Computed values

cubic CsHg2 in Fd-3m, cubic, rubidium atom occupying a cesium lattice site (RbCs), 1/8 substitution
functional: PBE
remark: doubtful
energy of substitution: -0.02 eV

HfS2, Br substituting for S in a sheet, 1 in 24
functional: PBEsol
remark: doubtful
energy of substitution: 0.03 eV

trigonal Sc2Ge2Te5 in P-3m1, trigonal, bromine atom occupying a tellurium lattice site (BrTe) (next to 6 Ge), 1/20 substitution
functional: LDA
remark: doubtful: it includes the strain energy of another functional's geometry
energy of substitution: 0.15 eV

trigonal WMoSe3Te in P3m1, trigonal, antimony atom occupying a tellurium lattice site (SbTe), 1/4 substitution
functional: PET-OMat-S+D3(BJ) (machine-learned potential)
energy of substitution: 0.69 eV

C15 ZrV2, hafnium atom occupying a zirconium lattice site (Hf_Zr), 1/8 substitution
functional: PET-OMat-S (machine-learned potential)
energy of substitution: -0.06 eV

tetragonal Pb3SnSeTe3 in P4/mmm, tetragonal, indium atom occupying a lead lattice site (InPb) (next to 1 Se and 5 Te), 1/12 substitution
functional: PBEsol
remark: doubtful: it includes the strain energy of another functional's geometry
energy of substitution: 0.29 eV

cubic Ca3CTe in Pm-3m, cubic, iodine atom occupying a tellurium lattice site (ITe), 1/7 substitution
functional: PBE
energy of substitution: 1.13 eV

monoclinic GaAlN2 in Cm, monoclinic, silicon atom occupying an aluminum lattice site (SiAl) (site 2 of 3), 1/9 substitution
functional: WC
remark: doubtful: it includes the strain energy of another functional's geometry
energy of substitution: 2.55 eV

In2GaTe2Se in P3m1, Zn substituting for Ga, 1 in 4
functional: PBEsol
energy of substitution: 0.05 eV

TiSSe in P3m1, Cl substituting for Se, 1 in 9
functional: SevenNet-l3i5 (machine-learned potential)
remark: doubtful: it includes the strain energy of another functional's geometry
energy of substitution: -0.87 eV

rhombohedral RbCd4As3 in R-3m, rhombohedral, selenium atom occupying an arsenic lattice site (SeAs) (8-fold site), 1/12 substitution
functional: MACE-MPA-0 (machine-learned potential)
energy of substitution: -0.63 eV

orthorhombic In3GaP4 in Amm2, orthorhombic, selenium atom occupying a phosphorus lattice site (SeP) (next to 2 Ga and 2 In), doped at 1 in 16, biaxially strained by +2.25% in the (001) plane
functional: LDA
remark: doubtful: it includes the strain energy of another functional's geometry
energy of substitution: 0.01 eV

TiW in Cmmm, Mn substituting for Ti, 1 in 16
functional: PBEsol
energy of substitution: -0.27 eV

trigonal Pb2SnS2Te in P3m1, trigonal, bismuth atom occupying a sulfur lattice site (BiS) (next to 6 Pb), 1/8 substitution
functional: PET-MAD-S 1.6 (machine-learned potential)
energy of substitution: 2.06 eV

ilmenite-type ZnGeO3 in R-3, rhombohedral, gallium atom occupying a zinc lattice site (GaZn), 1/8 substitution
functional: LDA
remark: doubtful: it includes the strain energy of another functional's geometry
energy of substitution: 0.98 eV

hexagonal HfMoN2 in P-6m2, hexagonal, oxygen atom occupying a nitrogen lattice site (ON), 1/18 substitution
functional: PBEsol
energy of substitution: -0.73 eV

monoclinic Mg4ZnO5 in C2/m, monoclinic, chlorine atom occupying an oxygen lattice site (ClO) (next to 5 Mg and 1 Zn), 1/15 substitution
functional: PBE
remark: doubtful: it includes the strain energy of another functional's geometry
energy of substitution: 5.55 eV

Mg2SnCdSe4 in P4/mmm, Ga substituting for Cd, 1 in 4
functional: LDA
remark: doubtful: it includes the strain energy of another functional's geometry
energy of substitution: 0.24 eV

trigonal Cd2SSe in P3m1, trigonal, copper atom occupying a cadmium lattice site (CuCd) (next to 1 S and 3 Se), 1/18 substitution
functional: PBEsol
energy of substitution: 1.36 eV

hexagonal Al2GaB3N3P3 in P-62m, hexagonal, lead atom occupying an aluminum lattice site (PbAl), 1/6 substitution
functional: vdW-DF-cx
remark: doubtful: it includes the strain energy of another functional's geometry
energy of substitution: 4.37 eV

tetragonal TiTaAl6 in P4/mmm, tetragonal, tin atom occupying an aluminum lattice site (SnAl) (next to 8 Al, 2 Ta and 2 Ti), 1/24 substitution
functional: r2SCAN
energy of substitution: 0.82 eV

rock salt NbC in Fm-3m, cubic, tin atom occupying a niobium lattice site (SnNb), 1/16 substitution
functional: PBEsol
energy of substitution: 5.58 eV

orthorhombic Ir3Pt in Cmmm, orthorhombic, zinc atom occupying a platinum lattice site (ZnPt), 1/8 substitution
functional: PBE
energy of substitution: -0.61 eV

monoclinic Li4NH in C2/c, monoclinic, oxygen atom occupying a nitrogen lattice site (ON), 1/4 substitution
functional: PBEsol
remark: doubtful: it relaxed to a cell whose proportions differ from the given one's by over 8%
energy of substitution: -2.46 eV